{"formula": "single Mg atom on free-standing ML 1T-PtSe₂ with a top-bottom Se vacancy pair at the shortest possible separation", "case": "at the transition state for passing through", "xc": "r2SCAN+rVV10", "distortion energy of the sheet [eV]": 2.34}
{"formula": "the gas-phase reaction Ge(dmamp)2 + H2O → Ge(OH)(dmamp) + Hdmamp", "case": "dmamp: 1-dimethylamino-2-methyl-2-propoxo", "xc": "r2SCAN-D4//PBE0-D3(BJ)", "remark": "not checked against measurements", "enthalpy change of the reaction at 298 K [kJ/mol]": 17.4}
{"formula": "Al(N(CH₃)₂)3Br* decomposition to Al(N(CH₃)₂)3* + Br* on the Al termination of Al₃Ti(110)", "xc": "harmonic transition-state theory on r2SCAN+rVV10//rev-vdW-DF2", "remark": "the same calculation in rev-vdW-DF2 missed its lab check on barriers", "log10(k_f/s⁻¹) at 200 °C": 5.4, "log10(k_f/s⁻¹) at 300 °C": 6.8, "log10(k_f/s⁻¹) at 400 °C": 7.9, "log10 of the reverse rate constant in s⁻¹ at 300 °C, per site at unit coverages": 2.5}
{"formula": "an isolated pair of neutral Ga and Ta atoms", "case": "lowest electronic state found, relative to the separate atoms", "xc": "scalar-relativistic CCSD(T)", "remark": "not checked against measurements; lacks spin-orbit coupling, which matters here", "interaction energy at a separation of 1 Å [eV]": 167.8, "interaction energy at a separation of 1.1 Å [eV]": 106.2, "interaction energy at a separation of 1.2 Å [eV]": 68.01, "interaction energy at a separation of 1.3 Å [eV]": 44.04, "interaction energy at a separation of 1.4 Å [eV]": 28.54, "interaction energy at a separation of 1.5 Å [eV]": 18.48}
{"formula": "monoclinic InGaZnO₄ (IGZO)", "sg": "#10", "case": "osmium-on-gallium substitution, with its cations ordered, in its lowest form at each charge", "xc": "DFT-r2SCAN", "remark": "the supercell may bias an open shell's anisotropy; not checked against measurements", "change in formation energy per unit tensile biaxial strain in the (001) plane for charge state +2 with the Fermi level at the valence band maximum [meV/%]": 33, "dE_f/dε (uniaxial stress ∥ [100], tensile ε > 0, q = +2, E_F = E_VBM) [meV/%]": 1}
{"formula": "SiH₃SiHSiH₃* → SiH₃SiH* + SiH₃* step on the Si-terminated ZrSi₂(021) slab (bulk axes ordered c < a < b)", "xc": "harmonic transition-state theory on rev-vdW-DF2", "remark": "this method missed its lab check on barriers; a bond is so stretched that an adsorbate may be little more than its pieces; an earlier saddle may be higher", "log10 of the reverse rate constant in s⁻¹ at 300 °C, per site at unit coverages": 2.1}
{"formula": "bare TiN(100)", "case": "reaction MoCl5 → MoCl4* + Cl* at a full inhibitor layer of CF3COOH (bound by CF3COOH → C2O2F3* + ½ H2; 5.6 per nm²), less one molecule per cell,, 1.78 nm² cell, gas at 10 Pa", "xc": "transition-state theory on optB88-vdW//r2SCAN+rVV10", "remark": "not checked against measurements; with estimated vibrations", "lg(k_rev/s⁻¹), T = 400 °C": 12.3, "log10 of the forward rate per site in s⁻¹ at 400 °C, ignoring the reverse reaction": 4.1}
{"formula": "cubic gallium arsenide", "case": "cobalt-on-gallium substitution, charge -1, 3 unpaired electrons", "xc": "DFT-HSE06", "remark": "its small supercell probably lowers the symmetry", "d(Co–As) for the 4 closest As atoms [Å]": 2.42, "Co–As bond-stretching stiffness for each of the 4 As atoms closest to Co [eV/Å²]": 5.6}
{"formula": "bare Ru(0001)", "case": "tricarbonyl(2,3-dimethylbutadiene)ruthenium adsorbed on a full inhibitor layer of (dimethylamino)trimethylsilane (bound by SiMe3(NMe2) → SiC5H14N* + ½ H2; 1.9 per nm²), 1.57 nm² cell, gas at 10 Pa", "xc": "transition-state theory on rev-vdW-DF2//r2SCAN+rVV10", "remark": "not checked against measurements; it binds more strongly between the inhibitors; with estimated vibrations", "log10 of the equilibrium fractional coverage of the molecular (non-dissociated) precursor state at 250 °C, ignoring its reactions": -11.0}
{"formula": "SiIOH* → SiOH* + I* on the Si-terminated tetragonal MoSi₂(112) surface", "xc": "harmonic transition-state theory on r2SCAN+rVV10//rev-vdW-DF2", "remark": "the same calculation in rev-vdW-DF2 missed its lab check on barriers; the surface itself rearranges", "log10 of the reverse rate constant in s⁻¹ at 300 °C, per site at unit coverages": 8.1}
{"formula": "gas-phase NbCl₅(AsH₃) fragmentation yielding NbCl₅ and AsH₃", "xc": "ωB97M-V//ωB97X-D3(BJ)", "remark": "not checked against measurements", "bond dissociation energy D_0 [eV]": 0.41}
{"formula": "the gas-phase reaction TiH4 + NH3 → TiH3(NH2) + H2", "xc": "ωB97M(2)//PBE0-D3(BJ)", "remark": "not checked against measurements; the reactants first form a complex; the barrier from the reactants' complex may be much higher", "apparent enthalpy barrier of the single step at 298 K, relative to infinitely separated reactants [kJ/mol]": -37.0}
{"formula": "reaction NH₃* + Br* → NH₂* + HBr* on Mo(110) precovered with 3.6 Br per nm²", "case": "1.12 nm² cell", "xc": "r2SCAN+rVV10//rev-vdW-DF2", "remark": "the same calculation in rev-vdW-DF2 missed its lab check on clean surfaces' barriers", "ΔE‡ from the separately adsorbed reactants [eV]": 1.92, "E_a,rev (from separately adsorbed products) [eV]": 0.24}
{"formula": "cubic RuAl (ruthenium aluminide)", "sg": "#221", "case": "free-standing (110) slab, 0.84 nm thick,, 4 atomic layers, 300 K, current along [001]", "xc": "PBEsol on rescaled r2SCAN geometries", "remark": "not checked against measurements; functionals differ widely on its moments", "width-normalized ballistic conductance [G₀/nm]": 12.3, "area-normalized ballistic conductance [×10¹⁵ S/m²]": 1.13, "ratio of ballistic conductance per cross-sectional area to that of the bulk": 0.884, "(σ/τ)/(σ/τ)_bulk at equal constant τ": 0.706}
{"formula": "gas-phase reaction GaH2(nPr) → GaH2 + nPr", "xc": "r2SCAN-D4//PBE0-D3(BJ)", "remark": "not checked against measurements", "bond dissociation energy at 298 K (as an enthalpy) [kJ/mol]": 274.4}
{"formula": "hydroxylated m-ZrO₂(1̄11) at a bridging OH coverage of 4.5 nm⁻²", "case": "surface Zr atom (bonded to 6 O, and to C of the adsorbate; 1.6 Å below the adsorbate-free surface's top heavy atom) beside the adsorbed product of the step OH* + aniline → NHPh* + H2O, coverage 0.75 per nm²", "xc": "r2SCAN on r2SCAN+rVV10 geometries", "remark": "the product may have lower forms", "initial-state Bader charge of Zr (no core hole) [e]": 2.62, "Bader charge of Zr with the core hole (hole charge included) [e]": 2.65}